DFT results

compound & symmetry & method & calculated smallest direct band-gap energy Eg,dir [eV] \\
\hline
AgYS2 & I41md & HSE06 hybrid DFT & 3.15 \\